DFT results

When a neutral missing zirconium atom (VZr) in Zr2PtGe2 [P4/mbm] (supercell size: 30 atoms, reference: pure elements) is calculated with DFT-PBEsol, the formation energy E_f is 2.12 eV.
We ran DFT-HSE06 on a neutral missing boron atom (VB) in TaFeB4 [P6/mmm] (supercell size: 24 atoms, reference: pure elements) (remark: doubtful: it includes the strain energy of another functional's geometry) and found that its formation energy E_f is 0.68 eV.
When a neutral tantalum-on-titanium antisite (TaTi) (site 2 of 2) in Ti2Nb3Ta2C7 [Cm] (supercell size: 42 atoms, reference: pure elements) is calculated with DFT-HSE06 (remark: doubtful: it includes the strain energy of another functional's geometry), the formation energy E_f is 0.56 eV.
When a neutral lanthanum interstitial (La_i) in La2Se3 [P21/m] (in the selenium-rich limit, using a cell of 30 atoms) is calculated with rVV10 (remark: doubtful: it includes the strain energy of another functional's geometry), the formation energy E_f is 4.41 eV.
We ran MACE-MPA-0 (machine-learned potential) on a neutral missing silicon atom (VSi) (site 1 of 3) in Mg3GeSi4N8 [C2] (supercell size: 32 atoms, reference: pure elements) and found that its formation energy E_f is 5.02 eV.
We ran DFT-PBEsol on a neutral missing gold atom (VAu) in InAuCuBi [P3m1] (supercell size: 36 atoms, reference: pure elements) and found that its formation energy E_f is 0.88 eV.
When a neutral missing carbon atom (VC) (site 3 of 3) in Zr6C5 [C2/m] (in the carbon-rich limit, using a cell of 33 atoms) is calculated with DFT-PBEsol, the formation energy E_f is 1.81 eV.
We ran MS0 on a neutral missing mercury atom (VHg) (next to 1 S and 3 Se) in Hg4SSe3 [Pmm2] (supercell size: 32 atoms, reference: pure elements) (remark: doubtful: it includes the strain energy of another functional's geometry) and found that its formation energy E_f is 1.96 eV.